Calculated properties

| Crystal | Space group | Case | measured | Theory | Remark | Result |
|---|---|---|---|---|---|---|
| CoNiCuAl<sub>3</sub> | P3m1, #156 | - | - | PBEsol | - | in-plane ρλ product 10.90 10⁻¹⁶ Ω m²; ρ<sub>0λ</sub> along c 13.13 10⁻¹⁶ Ω m²; Poisson's ratio (Hill) 0.304; isotropic aggregate V<sub>P</sub> 6.594 km s⁻¹; S-wave velocity of the polycrystalline material 3.496 km s⁻¹; Debye temperature derived from elastic moduli 509.2 K |
| Mg<sub>3</sub>HfZrTiN<sub>6</sub> | C2, #5 | - | - | PBEsol | - | harmonic mean of the directional hole effective masses 0.447 m0; shear modulus (VRH average) 142.2 GPa; aggregate Young's modulus Y (VRH) 343.5 GPa; maximum phonon frequency at Γ (simulation cell) 663.2 cm-1; enthalpy of mixing ΔH<sub>mix</sub> from the C2/m end members Mg<sub>3</sub>HfTi<sub>2</sub>N<sub>6</sub> and Mg<sub>3</sub>HfZr<sub>2</sub>N<sub>6</sub> 10.52 meV per atom; Poisson's ratio (Hill) 0.208 |
| InGaSb<sub>2</sub> | Cm, #8 | - | - | PET-OMat-S+D3(BJ) (machine-learned potential) | - | S-wave velocity of the polycrystalline material 1.985 km s⁻¹; Debye temperature derived from elastic moduli 207.9 K |
| MgPb<sub>2</sub>Zn<sub>2</sub>Se<sub>5</sub> | I-4m2, #119 | - | - | HISS | - | atomic volume 29 Å^3/atom |
| Sr<sub>2</sub>Mg<sub>2</sub>Ag<sub>4</sub>Al<sub>3</sub>In | Cm, #8 | - | - | PET-MAD-S 1.6 (machine-learned potential) | - | E<sub>f</sub> -0.3 eV/atom |
| AgPd<sub>2</sub>Sn | P4mm, #99 | - | - | HSE06 | - | near-Fermi-level density of states (DOS, window half-width ≈ 0.2 eV) 0.355 states/eV per atom |
| Li<sub>2</sub>Hg<sub>2</sub>PSb | R3m, #160 | uniaxial strain ∥ [1-100]: -1.5% | - | HISS+SOC | - | atomic volume 21 Å^3/atom |
| Sc<sub>4</sub>S | R-3m, #166 | - | - | optB88-vdW | - | calculated VBM–CBM gap 0.0 eV |
| hexagonal La2O3 | P-3m1 | - | La2O3 (C-form, Ia-3): optical gap = 5.6 eV (film, onset of strong absorption, UV absorption edge) | DD-RSH-CAM | - | calculated direct band gap 6.633 eV |
| Mn<sub>2</sub>Ru<sub>4</sub>Al<sub>3</sub>In<sub>3</sub> | I4/mmm, #139 | - | - | PBEsol | - | bulk elastic modulus 157 GPa |
| Sb2S2Se | R-3m | - | - | r2SCAN+D3(BJ) | - | minimum optical phonon frequency ω<sub>min</sub> at the Γ point (imaginary modes negative) 55.21 cm-1 |
| TiTa2Ge2Si4 | C222 | - | - | r2SCAN+SOC | - | near-Fermi-level density of states (DOS, window half-width ≈ 0.2 eV) 0.233 states/eV per atom |
| ScCoNi<sub>2</sub>B<sub>2</sub> | Cccm, #66 | - | - | HSE06 | doubtful: the cell and its end members may not have kept one structure | enthalpy of mixing ΔH<sub>mix</sub> from the P6/mmm end members ScCo<sub>3</sub>B<sub>2</sub> and ScNi<sub>3</sub>B<sub>2</sub> -15.18 meV per atom |
| Ti<sub>8</sub>Mo<sub>2</sub>NiPt | I4/mmm, #139 | (100) plane strained biaxially by +0.75% | - | PET-OMAD-S (machine-learned potential) | - | atomic volume 15 Å^3/atom |
| Ga5Al3N7Sb | P3m1 | - | - | PBEsol | - | atomic volume 13 Å^3/atom |
| Ga<sub>2</sub>AlAsSb<sub>2</sub> | I-4m2, #119 | - | - | PBEsol | - | bulk elastic modulus 68 GPa |